HfTaPt10 in C2/m | MS0 | average DOS within approximately ±0.4 eV of the Fermi level 0.745 states/eV per atom
Sn3ZrS7Te in P3m1 | rVV10 | average DOS within approximately ±0.4 eV of the Fermi level 0.172 states/eV per atom
tetragonal TaW3V4Ge4 in I4mm | r2SCAN meta-GGA | average DOS within approximately ±0.4 eV of the Fermi level 0.636 states/eV per atom | maximum zone-centre vibrational frequency of the computational cell 337.1 cm⁻¹
trigonal HfSeTe in P3m1 | DFT-LDA | average DOS within approximately ±0.4 eV of the Fermi level 0.277 states/eV per atom